First-principles data

formula & experiment & functional & a-axis length [Å] \\
\hline
antifluorite potassium selenide & a = 7.676 Å (antifluorite) & GGA-PBEsol & 7.611 \\